[r²SCAN] amorphous InGaZnO4 with a low mass density of 5.24 g cm⁻³, Ga atom (bonded to 4 O; 3.58 Å from the defect) at an O vacancy holding two H (charge +2; as one H on metal and a hydroxyl; the missing O was bonded to 2 Ga and 1 Zn; nearest metals Ga at 1.9 Å, Ga at 1.9 Å, Zn at 2.6 Å, In at 3.6 Å and Ga at 3.8 Å) (remark: not checked against measurements; a learned potential made the glass; without the cell's charged background, about 0.2 eV higher per unit of positive charge; with the core hole its sign may differ): initial-state Ga 1s binding-energy shift (relative to its element's mean in the defect-free film) = 0.35 eV, initial-state Ga 1s binding-energy shift (relative to the same atom without the defect) = 0.16 eV